Simulation summary

Within PBEsol, KLiSO4 [F-43m] (remark: without LO-TO splitting) is found to have a highest Γ-point phonon frequency of 1124 cm⁻¹.